First-principles data

[transition-state theory on HSE06-D3(BJ)//r²SCAN+rVV10] H-terminated Si(110) (one H per surface Si atom), etch step (*Si)(*SiH)2Si(CH3) + H2O(g) → (*Si)(*SiH)Si(CH3)(OH) + *SiH2 (H2O breaking the Si-Si chain bond), lateral cell size: 1.25 nm² (remark: r2SCAN+rVV10 missed its lab check on barriers): log10 of the rate of crossing the barrier in s⁻¹ (from the gas at 1 Torr, per free site, 25 °C) = -39.4, log10 of the rate of crossing the barrier in s⁻¹ (from the gas at 1 Torr, per free site, 250 °C) = -21.7, log10 of the rate of crossing the barrier in s⁻¹ (from the gas at 1 Torr, per free site, 600 °C) = -12.1, log10 of the rate constant of crossing the barrier in s⁻¹ (from the adsorbed state, 25 °C) = -33.5, log10 of the rate constant of crossing the barrier in s⁻¹ (from the adsorbed state, 250 °C) = -15.0
[HSE] monoclinic Ga2O3, Ca-vacancy pair (Ca_Ga–Va_Ga), Ga sites with 4 O ligands, mean bond length 1.84 Å, and 6 O ligands, mean bond length 2.00 Å, net spin moment 1 μB when the charge is +1 and 2 μB when it is 0 (remark: the same atoms are lower as another defect; the spin is unsure; may be a broken-symmetry spin state): mass-weighted displacement ΔQ between the charge states (+1/0) = 2.73 amu^½ Å, largest displacement of an atom between the charge states (+1/0) = 0.28 Å
[r²SCAN] titanium nitride (Ti2N) (No. 136), anti-rutile-type structure, in tension along [100], other stresses relaxed: strain energy (at 1% tensile strain) = 0.6 meV/atom, strain energy (at 2.5% tensile strain) = 3.9 meV/atom, strain energy (at 5% tensile strain) = 16.2 meV/atom, strain energy (at 7.5% tensile strain) = 37.1 meV/atom, strain energy (at 10% tensile strain) = 66.0 meV/atom, strain energy (at 12.5% tensile strain) = 101.7 meV/atom
[r²SCAN + transition-state theory with a kT/h prefactor] intact Si–O bond near the interface of amorphous SiO2 on a β-Ga2O3(-201) substrate, 1.7 Å into the amorphous SiO2 from interface 1, total charge 0, reaction: Si-O + H2 → Si-H + H-O (remark: one path at one site in one model; the bonds that change differ from those named; an end point may not be fully relaxed; more than one step, with one saddle converged; the reactants have a lower arrangement; not checked against measurements): log10 of the zero-point-corrected forward rate per second (at 125 °C) = -2.1, log10 of the zero-point-corrected forward rate per second (at 400 °C) = 4.3
[r²SCAN] α-Al2O3 (No. 167), C-Mg pair (C_O–Mg_Al), ground-state structure at each charge state q (remark: its two charges lie on unlike sites or axes; not checked against measurements): transition level above valence band (+1/0) = 2.33 eV, pressure coefficient of the transition level's height above the valence band (+1/0) = 5 meV/GPa, pressure coefficient of the transition level's depth below the conduction band (+1/0) = 44 meV/GPa
[HSE06 ΔSCF] HfO2/SiO2 on Si(001), O atom (bonded to 1 Si at 1.62 Å and 1 Sb at 2.01 Å with an angle of 148°; bonded to the added Sb; 0.1 Å into the amorphous SiO2 from the Si/SiO2 interface at the channel's upper face) at a Si dangling bond (backed by two Si and one O) with Sb in place of the Si (charge 0; 0.3 Å into the Si from the Si/SiO2 interface at the channel's upper face) in a stack (remark: atoms' shifts narrowly missed their lab check; one small model of the interface): core-level O 1s binding-energy shift (relative to the mean line inside the amorphous SiO2 on the channel's upper face without the defect) = -1.93 eV
[harmonic transition-state theory on RPBE//rev-vdW-DF2] reaction IrCl(CO)3* → IrCl(CO)2* + CO* on Si-terminated IrSi(011) (axes b < a < c) precovered with 7.6 CH3 per nm², periodic surface cell of 1.57 square nanometres (remark: an adsorbed state may be short-lived; the layer rearranges into a higher form than its reference, and a lower one may exist; may be too fast, as any rise to the separated fragments isn't counted; the reactant is unbound in this method, so this means little): log10 of the forward rate constant in s⁻¹ (200 °C) = -18.6, log10 of the forward rate constant in s⁻¹ (300 °C) = -13.5, log10 of the forward rate constant in s⁻¹ (400 °C) = -10.0
[r²SCAN ΔSCF on r²SCAN+rVV10 geometries] bare TiN(100) surface, Co atom (in C11H10Co2O5; bonded to 5 C and Co) of the adsorbed product of the step CCTBA → CO* + C11H10Co2O5* (CCTBA dissociates at its Co-C bond), θ = 0.86 nm⁻² (remark: not checked against measurements; the product may have lower forms; less sure for a transition metal in a compound): initial-state part of the Co 2p3/2 shift (relative to Co bonded to 5 C and Co in gaseous CCTBA, after adding the adsorbate-free surface's work function) = -2.28 eV
[r²SCAN] 3C-SiC (No. 216), C-P pair (C_Si–P_Si), 3C polytype, charge +1, Cs symmetry, local vibrational mode: the 2nd highest of 6, mostly of atoms other than the defect's C and P, in a phonon gap (remark: its lab check passed, but had no case like this): isotope shift of the harmonic wavenumber (¹³C in place of ¹²C at the defect's C) = -1.0 cm-1
[HSE] cadmium telluride (CdTe), Te-site As (As_Te) (remark: not converged with the cell's size; not checked against measurements): zero phonon line (electron capture at charge 0) = 1.32 eV, relaxation energy (electron capture at charge 0) = 0.19 eV, mean phonon energy (electron capture at charge 0) = 17 meV, lower bound on the Huang Rhys factor (electron capture at charge 0) = 11.0, classical barrier to nonradiative capture (electron capture at charge 0) = 1.70 eV, emission peak if radiative (electron capture at charge 0) = 1.13 eV
[r²SCAN+rVV10] ZrO2 (polar orthorhombic, No. 29) doped with Mg and W on 6.25% and 6.25% of the cation sites respectively, all stresses relaxed to zero, one SQS model Zr28Mg2W2O64, homogeneous (not domain-wall) switching with polar and spacer layers swapped (remark: this method missed its lab check; another path to the same state is lower; real films switch at far lower fields): intrinsic coercive field from the path's steepest slope (forward) = 11.2 MV/cm, intrinsic coercive field from the path's steepest slope (backward) = 9.5 MV/cm
[r²SCAN+rVV10] noncentrosymmetric orthorhombic Pca2₁ polymorph of ZrO2, (101) orientation, +1% biaxial strain, uniform P reversal, polar ↔ spacer layer exchange: mean travel of the anions relative to the cations = 0.556 Å, effective charge of an anion over its travel = -1.96 e
[r²SCAN+rVV10] bare rutile SnO2(110), ligand transfer O* + SiF4 → O-SiF3* + F*, which hands F to a top Sn atom (originally bonded to 5 O), 1.29 nm² cell (remark: sensitive to the slab's thickness): length of the new F-Sn bond in the product = 1.93 Å, length of the new Si-O bond in the product = 1.63 Å
[r²SCAN+rVV10] MgCp2 adsorbed on α-cristobalite SiO2(101) with 4.9 F per nm², molecular adsorbate, areal density 0.61 nm⁻²: shortest nonbonded distance from adsorbate H to surface Si = 2.96 Å, largest change in Mg-C bond length on adsorption = 0.025 Å
[r²SCAN molecular dynamics] monolayer of MoS2, then modified (S replaced by O: 0.7 per nm²), recoil ejection of MoO from the surface, kick along the outward normal to the group MoO as a whole with ligands that it shared with its neighbours, which has 5 Mo-S and 2 O-Mo bonds to the surface and whose Mo lies 1.63 Å below the highest atom, 1.40 nm² cell at 0 K, one trajectory after a recoil of 19.47 eV: magnetic moment within the MoO's atomic spheres (at 9.29 fs) = 0.00 μB, magnetic moment within the MoO's atomic spheres (at 20.53 fs) = 0.00 μB, magnetic moment within the MoO's atomic spheres (at 34.41 fs) = 1.20 μB, magnetic moment within the MoO's atomic spheres (at 49.85 fs) = 1.69 μB, magnetic moment within the MoO's atomic spheres (at 65.53 fs) = 1.68 μB, magnetic moment within the MoO's atomic spheres (at 81.44 fs) = 1.71 μB
[HSE06 on r²SCAN geometries] non-crystalline In-Zn oxide of metal composition In:Zn = 1:2, In atom (bonded to 5 O and 1 H; to 6 O without the defect; 2.08 Å from the defect) at an O vacancy holding one H (charge +1; as H on metal; the missing O was bonded to 2 In and 2 Zn; nearest metals Zn at 2.0 Å, In at 2.1 Å, Zn at 2.1 Å, In at 2.5 Å and Zn at 2.9 Å) (remark: such values missed their lab check, which had only other elements; a learned potential made the glass): quadrupole coupling C_Q of ¹¹⁵In = 155 MHz
[r²SCAN on r²SCAN+rVV10 geometries] fluorinated anatase TiO2(101), with 5.2 terminal F and 5.2 bridging F per nm², surface Ti atom (bonded to 2 F and 4 O, and to N of the adsorbate; 1.3 Å below the adsorbate-free surface's top heavy atom) beside intact adsorbed pyridine, coverage 0.86 per nm²: Bader charge of Ti (ground state) = 2.36 e
[rev-vdW-DF2] bare Ru(0001), ordered monolayer of the alcohol C10H5F17O (R-OH → RO* + ½ H2, R = 1H,1H,2H,2H-perfluorodecyl), 2.27 molecules per nm², 1 per cell: number of gauche bonds in the tails = 0 per cell, mean number of bonds to the surface = 3 per molecule, mean bond length from the molecule's O to the surface's Ru = 2.17 Å
[HISS] Si-site C complexed with H in the vicinity of the interface between SiO2 and basal-plane 4H-SiC, interface 2 (SiO2 on the carbon face, (000-1), of 4H-SiC), 1.4 Å into the 4H-SiC (remark: one site in one model; not checked against measurements): binding energy (positive if bound) relative to a free H atom (charge +1 before and after) = 3.48 eV, binding energy (positive if bound) relative to a free H atom (charge 0 before and after) = 1.90 eV, binding energy (positive if bound) relative to a free H atom (charge -1 before and after) = 2.51 eV, binding energy (positive if bound) relative to a free H atom (Fermi level at mid-gap of 4H-SiC) = 1.90 eV, binding energy (positive if bound) relative to a free H atom (Fermi level at the CBM of 4H-SiC) = 2.24 eV
[ωB97X-D3(BJ)] vapor-phase oxidative insertion of the acetylacetonate complex Rh(acac) into HBr yielding RhH(acac)Br, acac: acetylacetonate (remark: a ground state's spin is unsure): activation entropy at 298 K and 1 bar (from separated reactants, triplet path) = -115.5 J/(mol K), zero-point contribution to the activation enthalpy (from separated reactants, triplet path) = 0.3 kJ/mol
[HSE06 (partly with r²SCAN force constants) + T-matrix and Boltzmann transport] zinc oxide (ZnO), Zn-site Cr (Cr_Zn), charge state +2, 2 unpaired electrons, free-carrier scattering neglected, directionally averaged (remark: the same calculation in r2SCAN missed its lab check on dopants that give free carriers; the defect's scattering is probably a little low; leaves out scattering by the defect's spin or reorientation): threshold defect concentration (lowering the lattice thermal conductivity at 300 K by 10%) = 2.8e+19 cm⁻³, threshold defect concentration (lowering the lattice thermal conductivity at 300 K by 50%) = 4.3e+20 cm⁻³
[HISS] an O vacancy with added H near the interface of amorphous HfO2 on amorphous SiO2 (model 2), 1.0 Å into the amorphous HfO2 from interface 1 (remark: one site in one model; the passivant doesn't stay bonded at the defect; a nearby site is lower; a lower state of another sort isn't counted; its depth differs with its charge; the same calculation in HSE06 missed its lab check): transition level above valence band of amorphous HfO2 (+3/+1) = 3.37 eV
[r²SCAN] diamond (C), interstitial B (B_i), spin state with total moment 1 μB for defect charge 0 and 0 μB for defect charge -1 (remark: the same atoms are lower as another defect; may be a broken-symmetry spin state; it has rearranged away from the named sites; such values missed their lab check): emission width at 0 K (electron capture at charge 0) = 0.31 eV, emission width at 0 K (hole capture at charge -1) = 0.29 eV
[r²SCAN+rVV10] N2 on the 2×1 reconstructed Ge(100) surface terminated by one Cl per dimer atom, molecular adsorbate, areal density 0.78 nm⁻² (remark: not checked against measurements): adsorption energy (negative if bound) = -0.09 eV
[RPBE ΔSCF on r²SCAN+rVV10 geometries] bare Al(111) surface, N atom (bonded to 2 C and Zr, and to Al of the surface; one of 2 alike) of intact adsorbed ZrCp(NMe2)3, θ = 0.91 nm⁻² (remark: its lab check passed, but had no case like this; partly dissociated, with a bond stretched by over 18%): core-level N 1s binding energy (from the Fermi level, calibrated to one measured line) = 398.58 eV
[DD-r²SCAN] monoclinic HfO2 (P21/c), Ba on Hf's site next to Ta on Hf's site, net spin 1 μB at charge -2 and 2 μB at charge -3 (remark: the spin is unsure; the pair isn't bound at some charges; such values missed their lab check): relaxation energy (charge -2, from the geometry of charge -3) = 0.88 eV, Huang Rhys factor (charge -2, from the geometry of charge -3) = 19, effective phonon energy (charge -2, along the -2/-3 configuration coordinate) = 40 meV, relaxation energy (charge -3, from the geometry of charge -2) = 0.79 eV, Huang Rhys factor (charge -3, from the geometry of charge -2) = 17, effective phonon energy (charge -3, along the -2/-3 configuration coordinate) = 38 meV
[DD-RSH-CAM] zinc-blende ZnS, Zn-site vanadium (remark: this method missed its lab check on levels): zero phonon line (hole capture at charge 0) = 2.06 eV, relaxation energy (hole capture at charge 0) = 0.51 eV, mean phonon energy (hole capture at charge 0) = 36 meV, lower bound on the Huang Rhys factor (hole capture at charge 0) = 14.2, classical barrier to nonradiative capture (hole capture at charge 0) = 1.17 eV, emission peak if radiative (hole capture at charge 0) = 1.55 eV
[rev-vdW-DF2] Al(N(CH3)2)3 adsorbed on Al/Sc-terminated Al3Sc(111) precovered with 2.0 (MeCp) per nm², periodic surface cell of 2.03 square nanometres (remark: the surface itself rearranges): work function change on adsorption = -0.10 eV, highest harmonic wavenumber of the adsorbate = 3104 cm-1
[GGA-PBEsol] Zn at the Σ = 9 (114)[1-10] symmetric tilt grain boundary in fcc Ir, with 0.8 solute atoms per square nanometre (remark: the same calculation in r2SCAN missed its lab check; a lower structure may exist): segregation energy from its most stable site in bulk Ir (negative if bound) (most stable site) = -0.53 eV
[r²SCAN] gallium arsenide (GaAs) (No. 216), As replacing Ga at a full screw dislocation, Burgers vector 1/2⟨110⟩, line along ⟨110⟩, core structure: glide set, reconstructed with a double period, one defect per 16.0 Å of line (remark: this method missed its lab check in Si): binding energy to the dislocation (positive if they attract, Fermi level at mid-gap, charge 0 at the core and +1 in the bulk) = 1.32 eV, binding energy to the dislocation (positive if they attract, charge +2) = 1.26 eV, binding energy to the dislocation (positive if they attract, charge +1) = 1.22 eV, binding energy to the dislocation (positive if they attract, charge 0) = 1.45 eV
[HSE06 ΔSCF on r²SCAN+rVV10 geometries] bare Cu2O(111), surface Cu atom (bonded to O; 1.2 Å below the adsorbate-free surface's top heavy atom) beside reacted AlMe2(OiPr) (split into C4H10AlO (on Cu and O) and CH3 (on O)), coverage 0.81 per nm² (remark: its lab check passed, but had no case like this; another termination may be more stable; the surface is metastable, as it has a lower form; includes a rearrangement of the slab; its calibration, in a metal, may not carry over; other products may be lower; less sure for a transition metal in a compound): core-level Cu 2p3/2 binding energy (from the vacuum level of the adsorbate-free surface, calibrated to one measured line) = 937.61 eV
[RPBE] Nb at the coincidence interface of Ru(0001) with β-Si3N4(0001), one solute atom per 1.58 nm², matched at 25:3 surface cells, rotated by 30°, Si3N4 strained by 2.6% and 2.6% (remark: the same calculation in r2SCAN missed its lab check; an idealized interface, with no sites tried inside the Si3N4; the fracture surfaces are metastable; includes a transfer of charge that parted faces wouldn't have): Rice-Wang change in the work of separation per solute atom (negative if embrittling) (solute on the Si3N4 fracture surface) = 1.82 eV